Calculated properties

Within r2SCAN meta-GGA, Cl diffusion along the coincidence interface of Cu(111) with Al-terminated α-Al2O3(0001) (matched at 13:4 surface cells, rotated by 13.9°, Al2O3 strained by -4.2% and -4.2%) (remark: this method missed its lab check; an idealized interface; metastable, as the host can rebuild around the defect; the cell's two interfaces act on each other across the thin layer) is found to have a ΔE_seg (reference: most stable solute site in bulk Cu, negative = segregation favored) of -2.23 eV.
a (111)-oriented BaTiO₃/CaTiO₃ perovskite superlattice (2 and 2 cation planes in turn, stress-free, space group R3) was studied in r2SCAN+rVV10 (remark: not checked against measurements), where its calculated energy band gap equals 2.8 eV.
Within binary-encounter-Bethe (BEB) theory on G0W0 levels//ωB97X-D3(BJ), gaseous HfHCl3 (name: trichlorohydridohafnium) (remark: not checked against measurements) is found to have a total electron-impact ionization cross section at 12 eV of 0.0306 Å², a total electron-impact ionization cross section at 15 eV of 1.84 Å², a total electron-impact ionization cross section at 20 eV of 5.65 Å², a total electron-impact ionization cross section at 30 eV of 10.4 Å², a total electron-impact ionization cross section at 50 eV of 13.8 Å² and a total electron-impact ionization cross section at 70 eV of 14.4 Å².
the gas-phase Ga(C₂H₅)₃···SiCl(CH₃)₃ adduct formed prior to ligand exchange to Ga(C₂H₅)₂Cl and Si(CH₂CH₃)(CH₃)₃ (in the singlet electronic state) was studied in r2SCAN-D4//ωB97X-D3(BJ) (remark: not checked against measurements), where its relative enthalpy ΔH at 298 K (isolated reactants taken as zero) equals -28.6 kJ/mol.
Within DD-RSH-CAM, a Sc dopant on a Ge site in Ge₄SeS₃ [P-1] (alloy with ordered site occupancy, 2i crystallographic site with 3 adjacent sulfur atoms, 2.44 Å away on average) (remark: a further charge may be stable; this method missed its lab check) is found to have a most positive thermodynamically stable charge state of 1 e and a minimum stable charge q_min of 0.00 e.
An In atom (bonded to 5 O; to 6 O without the defect; 2.87 Å from the defect) at interstitial H (charge -1; as a hydroxyl; nearest metals Zn at 2.4 Å, Zn at 2.7 Å, In at 2.7 Å, In at 2.9 Å and In at 2.9 Å) in amorphous indium gallium zinc oxide with an atomic ratio of In:Ga:Zn = 3:1:1 was studied in r2SCAN meta-GGA (remark: not checked against measurements; a learned potential made the glass; metals trap two of the electrons, and in HSE06 such forms are almost never as stable as charge +1; includes a lasting rearrangement of the glass; without the cell's charged background, about 0.2 eV higher per unit of positive charge; with the core hole its sign may differ), where its In 1s XPS binding energy shift (initial-state approximation) referenced to the mean of all In sites in the defect-free film equals 0.47 eV and its initial-state indium 1s core-electron binding energy minus that of the same atom without the defect equals 0.30 eV.
A Rh dopant on a Mo site in 2H-molybdenum(IV) selenide was studied in r2SCAN+rVV10 with HSE06 band edges (remark: such peaks were too low in GaN), where its vertical emission energy for radiative electron capture by the +1 state equals 0.81 eV.
An O vacancy complexed with a Ge dopant on a Zr site in monoclinic zirconium oxide (charge -1, spin 1/2, on the O site with 3 Zr at a mean 2.09 Å, about C1 symmetry, nucleus: O with 3 Zr at 2.08 to 2.16 Å, 2.97 Å from the atom with the most spin) was studied in HSE06 hybrid DFT, where its integrated p spin density inside the atomic PAW sphere equals 0.005 electrons.
Within HSE06-D3(BJ)//r2SCAN+rVV10, the etch step (*O)2SiF2 + HF(g) + H2O(g) → (*O)SiF3 + *OH + H2O(g) (HF breaking the Si-O back bond, with H2O as the proton's relay; once the site has reacted with 1 HF) on a-SiO₂ slab carrying 1.4 free OH per nm² of surface (attack on the 1.60 Å bond of the Si with pre-reaction bonds to F (1.58, 1.58 Å) and O (1.59, 1.60 Å), in a cell of 1.45 nm²) (remark: not checked against measurements; a better way to the gas may need less; one patch of a glass that a learned potential made; one site of one small amorphous model; the surface is metastable, as it has a lower form) is found to have an energy required to desorb the volatile reaction product of 1.11 eV.
Within r2SCAN meta-GGA, a freestanding 0.7-nm-thick (0001)-oriented thin film of Ti (titanium) [P6₃/mmc] (3-atomic-layer-thick film) (remark: this method missed its lab check on elements' work functions; magnetic here, unlike the bulk, perhaps spuriously) is found to have a work function of 4.14 eV.
A C atom (in C12H29N3Ta; bonded to N and 3 C) of the adsorbed product of the step Ta(NtBu)(NEt2)3 → Ta(NtBu)(NEt2)2* + NEt2* on clean (100) surface of TiN (areal coverage of 0.86 per square nanometer) was studied in RPBE ΔSCF on r2SCAN+rVV10 geometries (remark: its lab check passed, but had no case like this; the product may have lower forms; the hole is probably overscreened in this small cell), where its C 1s binding energy (referenced to the Fermi level, calibrated to one measured line) equals 287.04 eV.
the reactant complex of the gas-phase protolysis NiH(tmeda)Cl + H2 → NiH2(tmeda) + HCl (triplet; tmeda: tetramethylethylenediamine) was studied in ωB97M-V//ωB97X-D3(BJ) (remark: not checked against measurements; a ground state's spin is unsure), where its relative enthalpy ΔH at 298 K (isolated reactants taken as zero) equals -1.2 kJ/mol.
Within PBEsol ΔSCF on r2SCAN+rVV10 geometries, a surface Ge atom (bonded to 3 Si, and to Zn of the adsorbate; 0.1 Å below the adsorbate-free surface's top heavy atom) beside intact adsorbed ZnEt2 on uncovered (100) face of Si₀.₅Ge₀.₅, reconstructed into asymmetric dimers with primitive (2×2) periodicity (areal coverage of 0.82 per square nanometer) (remark: its lab check passed, but had no case like this; one random arrangement of the alloy; a 3p hole stands in for the 3d one; at best metastable, as a reacted form is lower) is found to have an EB(Ge 3d5/2) (adsorbate-free surface E_vac = 0, calibrated to one experimental line) of 33.42 eV and a binding energy offset of the germanium 3d5/2 photoemission peak from the substrate's own peak of -0.51 eV.
Within r2SCAN with a full core hole, an O atom (of a hydroxyl; neighbours Ga at 1.95 Å (which has 5 O), Zn at 2.10 Å (4 O), Zn at 2.10 Å (5 O); H at 1.000 Å; 1.0 Å from the defect) at interstitial H (charge +1; as a hydroxyl; nearest metals Ga at 2.4 Å, Zn at 2.5 Å, Zn at 2.5 Å, Ga at 2.7 Å and Ga at 2.8 Å) in amorphous Ga-Zn-O with Ga:Zn = 2:1 (1 eV broadening applied, energy calibrant: measured ZnO peak) (remark: not checked against measurements; a learned potential made the glass) is found to have an O K-edge peak absorption cross section (single peak) of 1.68 Mb.
An O atom (bonded to 3 In; 3.74 Å from the defect) at an O vacancy (charge 0; the missing O was bonded to 3 In; nearest metals In at 1.7 Å, In at 2.3 Å, In at 2.5 Å, In at 3.0 Å and In at 3.2 Å) in amorphous In-Zn-O with In:Zn = 2:1 was studied in r2SCAN meta-GGA (remark: not checked against measurements; a learned potential made the glass; the structure isn't a minimum in HSE06; with the core hole its sign may differ), where its O 1s XPS binding energy shift (initial-state approximation) referenced to the mean of all O sites in the defect-free film equals 0.18 eV and its initial-state oxygen 1s core-electron binding energy minus that of the same atom without the defect equals 0.05 eV.
The etch step (*Ge)(*GeH)2GeH + I(g) → (*Ge)(*GeH)2Ge• + HI(g) (I• taking H) on hydrogen-terminated germanium (110) with one Ge-H bond per top-layer atom (A_cell = 1.36 nm²) was studied in HSE06-D3(BJ)//r2SCAN+rVV10 with a ωB97M-V cluster correction (remark: not checked against measurements; without the halogen atom's spin-orbit coupling), where its pre-reaction adsorption energy (negative = favorable) equals -0.42 eV and its reaction energy ΔEr (free reactants → free products) equals -0.12 eV.
Within HSE06 on r2SCAN geometries, an In atom (bonded to 5 O; 3.74 Å from the defect) at interstitial H (charge +1; as a hydroxyl; nearest metals Ga at 2.3 Å, Ga at 2.5 Å, In at 2.7 Å, In at 2.8 Å and Ga at 3.3 Å) in amorphous In-Ga-O with In:Ga = 1:1 (remark: such values missed their lab check, which had only other elements; a learned potential made the glass; includes a lasting rearrangement of the glass; the sign means little, as η is near 1) is found to have a ¹¹⁵In quadrupolar coupling constant C_Q of 136 MHz.
Within HSE06 ΔSCF on r2SCAN+rVV10 geometries, a Cl atom (bonded to 2 Hf of the surface) of reacted SiCl4 (split into Cl3Si (on Hf and O) and Cl (on Hf)) on bare monoclinic HfO2(001) (coverage 0.95 per nm²) (remark: not checked against measurements; the surface is metastable, as it has a lower form; includes a rearrangement of the slab; other products may be lower) is found to have a chemical shift ΔEb of the chlorine 2p3/2 binding energy relative to chlorine bonded to silicon in SiCl₄ vapour of -1.99 eV.
An O atom (bonded to 3 In; 3.34 Å from the defect) at an O vacancy holding two H (charge 0; as two H on metals; the missing O was bonded to 3 In; nearest metals In at 1.8 Å, In at 2.3 Å, In at 2.4 Å, In at 3.1 Å and In at 3.3 Å) in amorphous In-Zn oxide (In:Zn = 5:1) was studied in r2SCAN meta-GGA (remark: such values missed their lab check; a learned potential made the glass), where its C_Q(¹⁷O) equals 4.82 MHz and its electric field gradient asymmetry parameter equals 0.41.
Within r2SCAN meta-GGA, an interstitial B atom in MoP (molybdenum monophosphide) [P-6m2] (ground-state configuration, B adjacent to 3 P and 6 Mo, for B₂H₆ reacting to give dissolved B and free H₂) (remark: not checked against measurements) is found to have a heat of solution without zero-point correction of 2.59 eV and a ZPE-corrected solution energy of 2.24 eV.
Within r2SCAN meta-GGA, an O atom (bonded to 1 In, 1 Ga and 2 Zn; 3.09 Å from the defect) at an O vacancy holding one H (charge -1; as H on metal; the missing O was bonded to 1 In, 1 Ga and 2 Zn; nearest metals Ga at 1.7 Å, Zn at 1.9 Å, In at 2.1 Å, Zn at 2.2 Å and Zn at 3.4 Å) in melt-quenched amorphous InGaZnO₄ (quench rate 270 K/ps) (remark: such values missed their lab check; a learned potential made the glass; metals trap two of the electrons, and in HSE06 such forms are almost never as stable as charge +1) is found to have a C_Q(¹⁷O) of 3.94 MHz and an electric field gradient asymmetry parameter of 0.60.
A surface Ta atom (bonded to 2 H and 10 Ta, and to 2 C of the adsorbate; 0.2 Å above the adsorbate-free surface's top heavy atom) beside reacted MgCp2 (split into C10H8Mg (on Ta) and 2 × H (on Ta)) on adsorbate-free Ta (110) facet (areal coverage of 0.81 per square nanometer) was studied in r2SCAN+rVV10 (remark: other products may be lower), where its shortest Ta–H bond length equals 1.99 Å, its largest bonded Ta–H distance equals 2.00 Å, its Ta-Ta bond length (min) equals 2.85 Å, its length of the longest tantalum–tantalum bond equals 3.36 Å and its r(Ta_surf–C_ads) equals 2.52 Å.
ScCl₃* → ScCl₂* + Cl* on the Sc/Si-terminated ScSi(010) surface (lattice constants c < a < b) was studied in harmonic transition-state theory on optB88-vdW//rev-vdW-DF2 (remark: the same calculation in rev-vdW-DF2 missed its lab check on barriers), where its log10 of the forward rate coefficient in s⁻¹ at 200 °C equals 4.8, its log10 of the forward rate coefficient in s⁻¹ at 300 °C equals 6.2, its log10 of the forward rate coefficient in s⁻¹ at 400 °C equals 7.2, its 300 °C reverse rate constant per site at unit coverages, log10(k/s⁻¹) equals 11.0 and its base-10 logarithm of the reactive sticking coefficient at 300 °C equals 0.0.
Within rev-vdW-DF2, the Sn_n cluster (n = 3) adsorbed on a 1T-phase HfS₂ monolayer (lowest-energy structure found, unreacted with the surface) (remark: the same calculation in r2SCAN+rVV10 missed its lab check; the program warned about an electronic state) is found to have a cluster binding energy per atom with respect to atoms in vacuum (> 0 if bound) of 2.48 eV.